Calculated properties

Q: What does SCC-DFTB (tight binding) give for the (001) surface of Ag (Fm-3m) (12.4 Å film)?
A: The specific surface energy is 1.19 J/m2.
When Ag (Fm-3m) is measured, the mean surface energy is 1.14 J/m² (crystal-vapour).

Task: estimate the GGA-PBEsol result for PbMgS2(010) (#59) (film thickness 11.4 Å).
Answer: specific surface energy 0.17 J/m2

Q: What does GGA-PBE give for the (11-20) surface of delta-WN (P-6m2) (10.0 Å film)?
A: The specific surface energy is 1.66 J/m2.

Task: estimate the DFT-LDA result for MoTiN2(10-10) (#164) (film thickness 9.7 Å).
Answer: specific surface energy 2.44 J/m2

Q: What does AM05 give for MoHfN2(11-20) (#187) (film thickness 3.6 Å) (remark: doubtful: it includes the strain energy of another functional's geometry)?
A: The specific surface energy is 1.70 J/m2.

Task: estimate the GGA-PBEsol result for In4NP2As(11-20) (#160) (film thickness 4.0 Å).
Answer: specific surface energy 0.42 J/m2

Q: What does RPBE give for α-quartz GeO2(0001) (film thickness 5.8 Å)?
A: The specific surface energy is 1.36 J/m2.

Q: What does MACE-MPA-0 (machine-learned potential) give for In(001) (#139) (film thickness 9.2 Å) (remark: doubtful)?
A: The specific surface energy is 0.35 J/m2.
Measurements on In (I4/mmm) find a mean surface energy of 0.63 J/m² (generally measured just below the melting point).

Task: estimate the GGA-PBEsol result for SnHgPt(110) (#216) (film thickness 4.5 Å).
Answer: specific surface energy 0.82 J/m2

Task: estimate the MACE-MPA-0+D3(BJ) (machine-learned potential) result for GaIn2As3(100) (#119) (film thickness 4.2 Å).
Answer: specific surface energy 0.62 J/m2

Q: What does PET-MAD-S 1.6 (machine-learned potential) give for the (110) surface of GaAlN2 (P4/mmm) (4.1 Å film)?
A: The specific surface energy is 1.27 J/m2.

Task: estimate the DFT-LDA result for CrTiC2(11-20) (#166) (film thickness 8.8 Å) (remark: doubtful: it includes the strain energy of another functional's geometry).
Answer: specific surface energy 3.38 J/m2

Q: What does GGA-PBEsol give for Sn4Cu3Co(10-10) (#164) (film thickness 3.5 Å)?
A: The specific surface energy is 1.00 J/m2.

Q: What does r²SCAN give for Al4GeO8(001) (#12) (film thickness 22.7 Å)?
A: The specific surface energy is 1.74 J/m2.

Q: What does GGA-PBEsol give for the (010) surface of Ta2WMo2 (Fmmm) (4.6 Å film)?
A: The specific surface energy is 2.96 J/m2.

Task: estimate the GGA-PBEsol result for ullmannite-type PdSbS(001) (#198) (film thickness 6.3 Å) (remark: doubtful: it includes the strain energy of another functional's geometry).
Answer: specific surface energy 0.73 J/m2